DFT results

* In₃GaSb₂As₂ (P-4m2, tetragonal): DFT (PBEsol) theoretical density 5.613 g/cm3, average nearest-neighbor distance ⟨dNN⟩ 2.650 Å, a 4.384 Å, unit cell dimension c 24.86 Å, ⟨d⟩ from the Sb site to its 4 NNs 2.750 Å
* Sb2TeSe (P3m1): rev-vdW-DF2 theoretical density 6.233 g/cm3, average nearest-neighbor distance ⟨dNN⟩ 2.956 Å, a 4.228 Å, unit cell dimension c 23.24 Å, avg. 1NN shell distance (Sb site) 3.031 Å
* Cr₂MoN₃ (P-3m1, trigonal): DFT (PBEsol) theoretical density 7.456 g/cm3, average nearest-neighbor distance ⟨dNN⟩ 2.060 Å, a 2.897 Å, unit cell dimension c 7.415 Å, ⟨d⟩ from the Cr site to its 6 NNs 2.043 Å
* In₄B₄As₃P₅ (Pmm2, orthorhombic): DFT (PBEsol) theoretical density 4.967 g/cm3, average nearest-neighbor distance ⟨dNN⟩ 2.195 Å, a 3.605 Å, cell length b 3.637 Å, unit cell dimension c 22.49 Å, ⟨d⟩ from the P site to its 2 NNs 2.082 Å
* thallium iodide (TlI) (P6₃/mmc, hexagonal): r2SCAN+rVV10 theoretical density 5.223 g/cm3, average nearest-neighbor distance ⟨dNN⟩ 3.422 Å, a 5.926 Å, unit cell dimension c 6.925 Å, minimum distance from Tl to any other atom 3.422 Å [expt.: TlI (phase not stated): density = 7.1 g/cm³ (one of two forms listed, form not named)]
* Cd3SnS2Se2 (P3m1): DFT (PBE) theoretical density 4.766 g/cm3, average nearest-neighbor distance ⟨dNN⟩ 2.640 Å, a 4.272 Å, unit cell dimension c 14.95 Å, ⟨d⟩ from the Sn site to its 4 NNs 2.930 Å
* GaAlO₃ (R32, rhombohedral), R32 chemical order, 88% hetero-pairs: DFT (PBEsol) theoretical density 5.252 g/cm3, average nearest-neighbor distance ⟨dNN⟩ 1.888 Å, a 4.893 Å, unit cell dimension c 26.48 Å
* lanthanum arsenide (LaAs) (P6₃/mmc, hexagonal), starting model isostructural with NiAs: DFT (PBE) theoretical density 5.790 g/cm3, average nearest-neighbor distance ⟨dNN⟩ 3.134 Å, a 4.317 Å, unit cell dimension c 7.597 Å, minimum distance from La to any other atom 3.134 Å